Task: estimate the PET-MAD (on structures that it relaxed, not DFT) result for ZrTiAs(0 0 1) (space group I4/mmm, No. 139).
Answer: Ea(NH₃(g) dissociative adsorption, MLIP//MLIP) 0.19 eV and dissociation barrier of adsorbed NH₃ (MLIP, on MLIP-relaxed structures) 1.06 eV

Q: What does r2SCAN give for SrNiSi₂ (space group Cmcm, No. 63)?
A: The mean atomic volume is 18.2 Å^3/atom.

Task: estimate the HSE06 result for Cu₂ScAlO₄ (space group C2/m, No. 12).
Answer: magnetic moment per atom 0.00 μB per atom

Q: What does r2SCAN give for Y₂O₂(CO₃) (space group Cm, No. 8)?
A: The mean atomic volume is 12.1 Å^3/atom.